First-principles data

| Crystal | Symmetry | Theory | Result |
|---|---|---|---|
| gold(III) fluoride (AuF3) | R-3c | r²SCAN | closest Au–F contact distance 2.08 angstrom |
| CaTaRh | P4/nmm | r²SCAN | density of states at the Fermi energy including spin-orbit interaction 0.58 per eV per atom; E_coh (SOC) 5.28 eV per atom |